Computed values

r²SCAN run on AlBaGe₅O₂N₇(0 1 0) surface in P1 finished: surface energy = 1.4 J/m²
r²SCAN run on Rh₅V₂Si in Pbam finished: formation energy = -0.6 eV per atom
HSE06 run on ScLiSiO₄ in Pnma finished: calculated least direct gap = 6.65 eV
HSE06 run on layered NbLiO₂ finished: calculated least direct gap = 2.41 eV, calculated band gap with spin-orbit coupling = 2.34 eV
r²SCAN run on Ba(BF4)2 in C2/m finished: shear modulus = 15 GPa, Young's modulus = 41 GPa
AFQMC on cohesion (against r²SCAN) run on alpha-MoNa₂O₄ finished: correction by AFQMC to the cohesive energy = 0.00 eV per atom
r²SCAN run on Mn2FeB2 in P4/mbm, (211) surface finished: surface energy = 2.7 J/m²
diffusion Monte Carlo on cohesion (with LDA's fixed nodes) run on Ca₅Si₂N₆ in C2/m finished: cohesive energy by diffusion Monte Carlo = 4.952 eV per atom